Simulation summary

BLYP gives a (11-20) slab of Sr2BiI (approximately 10 Å thick, indexed in the unit cell of the ordered structure) an ionization potential (IP) of 2.86 eV.